HSE06+D3 run on Ga2PbBr6 [R3], -4.5% biaxial strain in the (0001) plane, other dimensions held finished: computed E_g = 3.63 eV
optB88-vdW run on lead phosphide (PbP) [No. 160] finished: computed E_g = 0.00 eV
r2SCAN+SOC run on V3WSi2C2 [P3m1], on the lattice of V3WAl2C2 finished: computed E_g = 0.00 eV
r2SCAN+SOC run on Ag₂SnGeBr₆ [No. 146], ε_[0001] = -1.5%, uniaxial finished: computed E_g = 2.82 eV